Calculated properties

| Formula | Space group | Case | Method | Result |
|---|---|---|---|---|
| (110) tetragonal intermetallic Hf2PdAu3 surface | P4mm | 9.9 Å thick film | r2SCAN | nearest-neighbor distance averaged over all atoms 2.790 Å; geometric slab thickness excluding atomic radii 7.571 Å; shortest interatomic contact 2.670 Å |
| (100) tetragonal intermetallic Nb2Cu surface | P4/nmm | 8.1 Å thick film | r2SCAN | nearest-neighbor distance averaged over all atoms 2.604 Å; geometric slab thickness excluding atomic radii 6.281 Å; shortest interatomic contact 2.476 Å |
| (100) tetragonal intermetallic Mg2Sn5 surface | P4/mbm | 15.6 Å thick film | PBEsol | nearest-neighbor distance averaged over all atoms 3.058 Å; geometric slab thickness excluding atomic radii 14.25 Å; shortest interatomic contact 3.002 Å |
| (11-20) rhombohedral ordered Ga0.5Al0.5As0.5Sb0.5 surface | R3m | 6.3 Å thick film | r2SCAN | nearest-neighbor distance averaged over all atoms 2.520 Å; geometric slab thickness excluding atomic radii 4.939 Å; shortest interatomic contact 2.420 Å |
| CoAl | P213 | (001) surface, 4.5 Å film | PBEsol | nearest-neighbor distance averaged over all atoms 2.332 Å; geometric slab thickness excluding atomic radii 3.137 Å; shortest interatomic contact 2.332 Å |
| (100) tetragonal intermetallic LaAg2Sn2 surface | I4/mmm | 4.5 Å thick film | r2SCAN | nearest-neighbor distance averaged over all atoms 2.877 Å; geometric slab thickness excluding atomic radii 2.893 Å; shortest interatomic contact 2.761 Å |
| (101) tetragonal Ba-122 surface | I4/mmm | 7.5 Å thick film | PBEsol | nearest-neighbor distance averaged over all atoms 2.507 Å; geometric slab thickness excluding atomic radii 5.678 Å; shortest interatomic contact 2.300 Å |
| intermetallic Mg5PdAg4 | - | slab model of the (101) surface, parent-cubic {510} orientation, thickness of about 13 Å, with replacement of the outermost silver by gold | PBEsol | nearest-neighbor distance averaged over all atoms 2.754 Å; thickness between the outermost atoms 11.75 Å; distance from a substituted site to the nearest host atom in the film 2.656 Å |
| Zr3RuRh2 | P-3m1 | (10-10) surface, 8.0 Å film | r2SCAN | nearest-neighbor distance averaged over all atoms 2.678 Å; geometric slab thickness excluding atomic radii 6.548 Å; shortest interatomic contact 2.597 Å |
| Rb2HfF6 | P-3m1 | (11-20) surface, 12.2 Å film | r2SCAN | nearest-neighbor distance averaged over all atoms 2.173 Å; geometric slab thickness excluding atomic radii 11.71 Å; shortest interatomic contact 1.950 Å |
| (11-20) hexagonal palladium monotelluride surface | - | 6.2 Å thick film | r2SCAN | nearest-neighbor distance averaged over all atoms 2.682 Å; geometric slab thickness excluding atomic radii 4.078 Å; shortest interatomic contact 2.661 Å |
| (110) cubic intermetallic MgRuIrSn surface | F-43m | 8.9 Å thick film | r2SCAN | nearest-neighbor distance averaged over all atoms 2.673 Å; geometric slab thickness excluding atomic radii 6.956 Å; shortest interatomic contact 2.612 Å |
| (001) tetragonal palladium arsenide Pd4As surface | P-421c | 11.3 Å thick film | r2SCAN | nearest-neighbor distance averaged over all atoms 2.434 Å; geometric slab thickness excluding atomic radii 10.02 Å; shortest interatomic contact 2.386 Å |
| (110) tetragonal yttrium nickel nitride Y2NiN2 surface | I4/mmm | 9.7 Å thick film | r2SCAN | nearest-neighbor distance averaged over all atoms 2.046 Å; geometric slab thickness excluding atomic radii 7.186 Å; shortest interatomic contact 1.882 Å |
| (010) monoclinic ordered Cd0.6Hg0.4Se0.4Te0.6 surface | Cm | 6.7 Å thick film | HSE06 | nearest-neighbor distance averaged over all atoms 2.689 Å; geometric slab thickness excluding atomic radii 5.014 Å; shortest interatomic contact 2.598 Å |
| (110) triclinic Cs3Se2Te2 surface | P-1 | 8.8 Å thick film | PBEsol | nearest-neighbor distance averaged over all atoms 3.027 Å; geometric slab thickness excluding atomic radii 6.705 Å; shortest interatomic contact 2.410 Å |